Calculated properties

* BaAl2O(BO3)2 (P21/m, #11): r2SCAN energy above competing phases 54 meV/atom
* Ac5Ni6Rh4B10C5 (I-4m2, #119): r2SCAN energy above competing phases 28 meV/atom
* TaNb2AuC2S (R3m): r2SCAN energy above competing phases 43 meV/atom, states at Fermi level 0.48 per eV per atom
* Ca3Mg2RuO3 (P4/mmm, #123): r2SCAN+rVV10 energy above competing phases 99 meV/atom
* Pb8Ti15MoO40 (Cm, #8): r2SCANh (remark: with spin-orbit coupling) energy above competing phases 65 meV/atom
* ThRh2As (Pnma): r2SCAN+rVV10 energy above competing phases 49 meV/atom, states at Fermi level 0.54 per eV per atom
* Si5C5H2 (P3m1): r2SCAN+rVV10 energy above competing phases 25 meV/atom
* Tl2CaTe2 (R-3m, #166): r2SCAN+rVV10 energy above competing phases 35 meV/atom
* Hg3Ge20Si3 (Pm-3n): r2SCAN (remark: with spin-orbit coupling) energy above competing phases 54 meV/atom
* HfTiW2C4 (P-3m1): r2SCAN (remark: with spin-orbit coupling) energy above competing phases 34 meV/atom
* CoAl2O4 (Fd-3m): r2SCAN+U energy above competing phases -54 meV/atom
* Zn4Be3H4Te5 (P1): r2SCAN+rVV10 energy above competing phases 19 meV/atom
* Zr4Mn3Fe3Co2 (P-6m2, #187): r2SCAN energy above competing phases 23 meV/atom, states at Fermi level 0.47 per eV per atom
* VWO5 (P212121, #19): r2SCAN+U energy above competing phases 44 meV/atom
* PbMn2Ti3O12 (P-421m, #113): r2SCAN+U energy above competing phases 59 meV/atom
* TaNi5PoSe (Cmmm): r2SCAN+rVV10 (remark: with spin-orbit coupling) energy above competing phases 32 meV/atom
* InAl3Sb4 (Pmc21, #26): r2SCAN energy above competing phases 15 meV/atom
* Ca2BN2H (Pnma): r2SCAN energy above competing phases -17 meV/atom, cohesive energy 4.92 eV/atom
* Ba3PbBi4O12 (R-3, #148): r2SCAN (remark: with spin-orbit coupling) energy above competing phases 42 meV/atom
* Cs2PbC14Bi6 (P1, #1): r2SCAN+rVV10 (remark: with spin-orbit coupling) energy above competing phases 74 meV/atom
* Ta41Si23 (P422, #89): r2SCAN (remark: with spin-orbit coupling) energy above competing phases 32 meV/atom
* KTlSn2O3 (P213, #198): r2SCAN (remark: with spin-orbit coupling) energy above competing phases 111 meV/atom
* Li3Ta8Ru3Ir5Sn3Ge5 (R3m, #160): r2SCAN (remark: with spin-orbit coupling) energy above competing phases 31 meV/atom
* TlTaF6 (R-3, #148): r2SCAN energy above competing phases -50 meV/atom